V5Nb (space group Cmmm), (001) plane strained biaxially by -1%
functional: r²SCAN
lattice parameter a: 4.251 Å
b lattice parameter: 12.86 Å
unit-cell edge length c: 3.067 Å
volumetric mass density: 6.886 g/cm3
average nearest-neighbor distance ⟨dNN⟩: 2.545 Å
shortest Nb nearest-neighbour distance: 2.621 Å

NbZnAgO4 (space group I-4), (001) plane strained biaxially by +0.75%
functional: SG4
conduction-band effective mass: 0.61 m0

CdSe (space group R3m)
functional: LDA
calculated E_gap: 0.28 eV
lab value: CdSe (hexagonal, P63mc): band gap = 1.74 eV

Sc2NiCu2 (space group I4/mmm)
functional: HSE06
V/N: 15.4 Å3/atom

Pt3ReSc2Si4 (space group P-4m2)
functional: MACE-MPA-0 (machine-learned potential)
lowest zone-centre optic mode frequency (negative when imaginary): 44.14 cm^-1

Sr2GeO4 (space group Fddd), [100] axis strained uniaxially by +1.6%
functional: PBEsol
V/N: 16.0 Å3/atom

Ta2CoAl3 (space group P63/mmc)
functional: optB88-vdW
D(E) averaged from about 0.4 eV below to about 0.4 eV above EF: 0.697 states/eV per atom

Co6Hf3B3Si2Ge (space group Fmm2)
functional: PBEsol
D(E) averaged from about 0.4 eV below to about 0.4 eV above EF: 0.517 states/eV per atom